Simulation summary

amorphous In-Ga-Zn-O (In:Ga:Zn = 1:3:6), O atom (bonded to 1 Ga and 2 Zn; 3.16 Å from the defect) at an O vacancy (charge +2; the missing O was bonded to 1 In and 2 Zn; nearest metals In at 2.3 Å, Zn at 2.6 Å, Zn at 2.9 Å, Zn at 2.9 Å and Zn at 3.1 Å); r²SCAN (remark: such values missed their lab check; a learned potential made the glass); ¹⁷O quadrupolar coupling constant C_Q 6.19 MHz; quadrupolar asymmetry 0.16
amorphous In-Ga-Zn-O (In:Ga:Zn = 3:1:1), O atom (bonded to 1 In, 1 Ga and 1 Zn; to 2 In, 1 Ga and 1 Zn without the defect; 2.60 Å from the defect) at an O vacancy holding one H (charge +1; as H on metal; the missing O was bonded to 2 In and 2 Zn; nearest metals Zn at 1.8 Å, In at 2.2 Å, Zn at 2.6 Å, In at 3.1 Å and Ga at 3.1 Å); r²SCAN (remark: such values missed their lab check; a learned potential made the glass); ¹⁷O quadrupolar coupling constant C_Q 4.95 MHz; quadrupolar asymmetry 0.78
amorphous In-Ga-Zn-O (In:Ga:Zn = 2:2:1), O atom (bonded to 1 In and 2 Ga at 1.86 to 2.09 Å), defect-free quenched configuration #3; LAK on r²SCAN geometries (remark: such values missed their lab check; a learned potential made the glass); ¹⁷O quadrupolar coupling constant C_Q 2.71 MHz
amorphous InGaZnO4 (cooled at 270 K/ps), O atom (bonded to 1 Ga and 3 Zn; 2.93 Å from the defect) at an O vacancy (charge 0; the missing O was bonded to 2 Ga and 1 Zn; nearest metals Zn at 1.6 Å, Ga at 1.8 Å, Ga at 1.8 Å, Zn at 3.2 Å and In at 3.4 Å); LAK on r²SCAN geometries (remark: such values missed their lab check; a learned potential made the glass; the sign means little, as η is near 1); ¹⁷O quadrupolar coupling constant C_Q -2.21 MHz
amorphous In-Ga-Zn oxide (In:Ga:Zn = 1:3:2), O atom (bonded to 3 Ga and 1 Zn; 3.16 Å from the defect) at an O vacancy (charge +2; the missing O was bonded to 3 Ga; nearest metals Ga at 1.9 Å, Ga at 1.9 Å, Ga at 2.4 Å, Zn at 2.7 Å and Zn at 3.1 Å); LAK on r²SCAN geometries (remark: such values missed their lab check; a learned potential made the glass); ¹⁷O quadrupolar coupling constant C_Q 1.24 MHz
In-Zn-O in the amorphous phase (In:Zn at. ratio 1:1), O atom (bonded to 1 In and 2 Zn; 2.26 Å from the defect) at an O vacancy holding two H (charge +2; as one H on metal and a hydroxyl; the missing O was bonded to 4 In; nearest metals In at 1.9 Å, In at 2.2 Å, In at 2.3 Å, In at 2.3 Å and Zn at 3.5 Å); LAK on r²SCAN geometries (remark: such values missed their lab check; a learned potential made the glass); ¹⁷O quadrupolar coupling constant C_Q 3.52 MHz
Ga-Zn-O in the amorphous phase (Ga:Zn at. ratio 5:1), O atom (bonded to 3 Ga and 1 Zn; to 3 Ga without the defect; 3.72 Å from the defect) at an O vacancy (charge +2; the missing O was bonded to 3 Ga; nearest metals Ga at 2.3 Å, Ga at 2.3 Å, Ga at 2.6 Å, Ga at 2.8 Å and Ga at 3.5 Å); HSE06 on r²SCAN geometries (remark: such values missed their lab check; a learned potential made the glass); ¹⁷O quadrupolar coupling constant C_Q -3.23 MHz
amorphous In-Ga-Zn-O (In:Ga:Zn = 4:1:1), O atom (neighbours In at 2.06 Å (which has 5 O), In at 2.10 Å (5 O), In at 2.13 Å (5 O); 2.61 Å from the defect) at an O vacancy (charge 0; the missing O was bonded to 2 In and 2 Ga; nearest metals Ga at 1.5 Å, Ga at 1.7 Å, In at 2.3 Å, In at 2.4 Å and Ga at 3.4 Å); LAK on r²SCAN geometries (remark: such values missed their lab check; a learned potential made the glass; the structure isn't a minimum in HSE06); ¹⁷O quadrupolar coupling constant C_Q 4.15 MHz; quadrupolar asymmetry 0.26
In-Zn-O in the amorphous phase (In:Zn at. ratio 1:2), O atom (bonded to 4 Zn; 3.15 Å from the defect) at an O vacancy (charge +2; the missing O was bonded to 1 In and 3 Zn; nearest metals In at 2.3 Å, Zn at 2.4 Å, Zn at 2.5 Å, Zn at 2.7 Å and Zn at 3.3 Å); HSE06 on r²SCAN geometries (remark: such values missed their lab check; a learned potential made the glass); ¹⁷O quadrupolar coupling constant C_Q -2.46 MHz
amorphous In-Ga-Zn-O (In:Ga:Zn = 5:1:3), O atom (bonded to 2 In and 2 Zn at 2.00 to 2.21 Å), defect-free quenched configuration #4; LAK on r²SCAN geometries (remark: such values missed their lab check; a learned potential made the glass); ¹⁷O quadrupolar coupling constant C_Q -2.94 MHz
amorphous In-Ga-Zn-O (In:Ga:Zn = 2:1:1), O atom (neighbours Zn at 2.00 Å (which has 3 O), In at 2.06 Å (5 O), In at 2.11 Å (5 O); 2.92 Å from the defect) at an O vacancy (charge 0; the missing O was bonded to 3 In and 1 Zn; nearest metals Zn at 1.8 Å, In at 1.9 Å, In at 2.1 Å, In at 2.2 Å and In at 3.6 Å); HSE06 on r²SCAN geometries (remark: such values missed their lab check; a learned potential made the glass; includes a lasting rearrangement of the glass); ¹⁷O quadrupolar coupling constant C_Q 3.62 MHz; quadrupolar asymmetry 0.41
amorphous In-Ga-Zn oxide (In:Ga:Zn = 2:1:2), O atom (bonded to 1 Ga and 2 Zn at 1.78 to 1.96 Å), defect-free, quenched sample 2; LAK on r²SCAN geometries (remark: such values missed their lab check; a learned potential made the glass); ¹⁷O quadrupolar coupling constant C_Q 4.90 MHz